{"compound": "pristine Rh(111)", "system": "surface Rh atom (bonded to 9 Rh, and to Cl and Ti of the adsorbate; 0.1 Å above the adsorbate-free surface's top heavy atom; one of 2 alike) beside the adsorbed product of the step TiCl3* → TiCl2* + Cl* (earlier: TiCl4 dissociates at its bond to Cl), surface concentration Γ = 1.01 nm⁻²", "method": "r2SCAN on r2SCAN+rVV10 geometries", "remark": "the product may have lower forms", "Rh Bader charge (ground state) [e]": 0.04, "final-state Bader charge of Rh, including the core-hole charge [e]": -0.08}
{"compound": "elementary step Si3H8* → SiH3SiH2* + SiH3* over Ni/Si-terminated NiSi(111) at an iPr-dad precoverage of 0.6 per nm²", "system": "1.54 nm² cell, iPr-dad: 1,4-diisopropyl-1,4-diazabutadiene", "method": "harmonic transition-state theory on rev-vdW-DF2", "remark": "this method missed its lab check on clean surfaces' barriers; an adsorbed state may be short-lived; a lower path, on which other bonds change too, may exist", "log₁₀ of the forward rate constant kf (s⁻¹) at 200 °C": 6.4, "log₁₀ of the forward rate constant kf (s⁻¹) at 300 °C": 7.1, "log₁₀ of the forward rate constant kf (s⁻¹) at 400 °C": 7.6}
{"compound": "pristine Ni(111)", "system": "ordered monolayer of the amine C4H11N (R-NH2 → RNH2*, R = butyl), coverage 5.5 molecules nm⁻², 2 per surface cell", "method": "rev-vdW-DF2", "remark": "not checked against measurements", "reaction energy per molecule relative to the uncoated surface and gas-phase molecules (negative = favorable) [eV]": -1.01, "energy change per unit area on reaction of the gas with the uncoated surface (negative if energy is released) [eV/nm²]": -5.5, "substrate work function before coating [eV]": 5.37}
{"compound": "monoclinic HfO2", "space_group": "P21/c", "system": "N on O's site next to Ti on Hf's site, charge +2, spin 1/2, on the O site with 3 Hf at a mean 2.08 Å, about C1 symmetry", "method": "PBEsol on HSE06 geometries", "N↑ − N↓ summed over all Hf atoms [electrons]": 0.03, "N↑ − N↓ summed over all N atoms [electrons]": 0.70, "N↑ − N↓ summed over all O atoms [electrons]": 0.29, "N↑ − N↓ summed over all Ti atoms [electrons]": -0.03}
{"compound": "transition state of the gas-phase protolysis MoH2(EtCp)2 + HCOOH → MoH(EtCp)2(HCOO) + H2", "system": "reaction path with spin multiplicity 1", "method": "ωB97X-D3(BJ)", "forming H-H bond distance [Å]": 0.78, "MBO of the forming H–H bond": 0.80}
{"compound": "a-InGaZnO (In:Ga:Zn = 2:1:2)", "system": "O atom (bonded to 2 In and 1 Zn; 3.38 Å from the defect) at interstitial H (charge -1; as a hydroxyl; nearest metals Zn at 2.3 Å, Zn at 2.4 Å, In at 2.4 Å, Zn at 2.5 Å and Ga at 3.3 Å)", "method": "r2SCAN", "remark": "not checked against measurements; a learned potential made the glass; it may ionize in a larger cell; metals trap two of the electrons, and in HSE06 such forms are almost never as stable as charge +1; without the cell's charged background, about 0.2 eV higher per unit of positive charge; with the core hole its sign may differ", "initial-state O 1s core-level shift (CLS) from the mean O binding energy in the defect-free film [eV]": -0.44, "initial-state O 1s core-level shift (CLS) from the same atom's binding energy in the pristine structure [eV]": 0.03}
{"compound": "monoclinic O2Zr", "system": "Ge–Ge defect pair (GeZr–GeZr), charge +1, spin 1/2, about Ci symmetry, nucleus: Zr with 7 O at 2.04 to 2.29 Å, 4.81 Å from the atom with the most spin, mean of 2 alike", "method": "DD-PBE0 on HSE06 geometries", "⁹¹Zr quadrupole coupling constant CQ [MHz]": 33.0, "Voronoi spin population of the atom [electrons]": 0.000}
{"compound": "cubic O3Y2", "space_group": "Ia-3, cubic", "system": "Si–Zr defect pair (SiY–ZrY), charge 0, C1 symmetry, local vibrational mode: the 3rd highest of 3", "method": "r2SCAN", "mode kinetic energy fraction on O at 1.71 Å from the defect's Si": 0.40, "fractional contribution to the mode's kinetic energy from the larger contributor of 2 oxygen atoms 1.70 Å from the defect's silicon": 0.23, "kinetic energy distribution (KED) fraction for the Si atom in the defect": 0.21, "fraction of the mode's kinetic energy on an O atom 1.70 Å from the defect's Si (smaller fraction of 2 such atoms)": 0.06, "displacement angle θ relative to ⟨110⟩ (defect Si) [°]": 20}
{"compound": "pristine (010) facet of β-phase Ga2O3", "system": "C atom (bonded to 2 C and O) of intact adsorbed hexafluoroacetylacetone (enol), surface concentration Γ = 0.73 nm⁻²", "method": "HSE06 ΔSCF on r2SCAN+rVV10 geometries", "remark": "its lab check passed, but had no case like this; the surface is metastable, as it has a lower form; at best metastable, as a reacted form is lower; a bond of the surface opens", "binding energy Eb of the carbon 1s level with respect to the vacuum level of the surface without adsorbates (calibrated to one measured line) [eV]": 293.11}
{"compound": "interstitial O in amorphous In-Ga-Zn oxide (In:Ga:Zn = 1:1:4)", "system": "mean over sites", "method": "HISS", "remark": "a learned potential made the glass; not checked against measurements; it may sooner change its charge at some sites; a lower hop is often missed", "lowest single-hop barrier (charge -2, the spare oxide ion moves on) [eV]": 0.68}
{"compound": "amorphous In3GaZn2O8 capped with amorphous Al2O3", "system": "Zn atom (bonded to 4 O at 1.92 to 2.26 Å; 2.6 Å from the defect's centre; 0.9 Å into the amorphous In3GaZn2O8 from the interface) at an O vacancy (charge +2; 0.4 Å into the amorphous Al2O3 from the interface) in a stack", "method": "PBEsol ΔSCF on HSE06 geometries", "remark": "atoms' shifts narrowly missed their lab check; one small model of the interface; includes a wider rearrangement of the stack", "XPS binding-energy shift of Zn 2p from the same atom's defect-free value [eV]": 0.18, "initial-state part of the defect-induced Zn 2p BE shift (same atom, with vs. without the defect) [eV]": 0.18, "screening part of the defect-induced Zn 2p core-level shift (same atom, with vs. without the defect) [eV]": 0.00}
{"compound": "β-N4Si3", "space_group": "P6_3/m, hexagonal", "system": "Mg–Si defect pair (MgSi–SiN), nitrogen site having 3 silicon neighbours, mean distance 1.73 Å, excess of spin-up over spin-down worth 0 μB at charge +1 and 1 μB at charge 0", "method": "r2SCAN", "generalized coordinate change ΔQ, charge states +1/0 [amu^½ Å]": 2.13, "largest shift in atomic position between the relaxed +1 and 0 charge states [Å]": 0.26}